Crystal & Space group & Theory & Reflectance at 589 nm [%] & Refractive index at 589 nm & Extinction coefficient at 589 nm & Refractive index at 193 nm & Extinction coefficient at 193 nm \\
\hline
L12 TiAl3 & Pm-3m & r2SCAN & 49.07 & 3.450 & 2.700 & 1.080 & 3.336 \\